DFT results

At the WC level, BaCa₂MgO in P4/mmm, tetragonal (on the lattice of BaSr2MgO) shows a DOS near EF (about ±0.2 eV) of 0.604 states/eV per atom.
Measurements on CuAl0.5Ga0.5Se2 (alloy) find a band gap of 2.21 eV (single crystal, 10 K, from A exciton series, wavelength-modulated reflectivity). At the HSE06 hybrid DFT level, Cu₂AlGaSe₄ in I-4, tetragonal shows a calculated band gap Eg of 1.78 eV.
According to PBEsol+SOC, Sm₂ZnIn in P4/mmm, tetragonal has a DOS near EF (about ±0.2 eV) of 4.486 states/eV per atom, a max. atomic spin moment ms of 5.472 μB and a largest single-atom μ_orb (magnitude) of 1.716 μB.
At the GGA-PBEsol level, ScSbSe in P4/nmm, tetragonal shows a lowest optical-branch frequency at the BZ center (negative for an imaginary mode) of 47.32 cm^-1.
At the SevenNet-0+D3(BJ) (machine-learned potential) level, LiAlSn₂O₆ in R3, rhombohedral shows a C44 of 75.73 GPa, a polycrystalline Poisson's ratio ν (Hill average) of 0.262, a polycrystalline longitudinal sound velocity of 6.523 km/s, a polycrystalline transverse sound velocity of 3.704 km/s and a Debye temperature from elastic constants of 556.1 K.
At the DFT-LDA level, Zr₂RhHg in P4/mmm, tetragonal shows a lowest optical-branch frequency at the BZ center (negative for an imaginary mode) of 86.81 cm^-1.
According to r²SCAN+SOC, YbHgSn in P6₃mc, hexagonal (+2% biaxial strain in the (0001) plane) has an atomic volume of 26.0 Å³ per atom.
According to r²SCAN+D4, ordered Hg₀.₂Zn₀.₈Te in R3m, rhombohedral (+1.5% uniaxial strain along [1-100]) has an atomic volume of 29.7 Å³ per atom.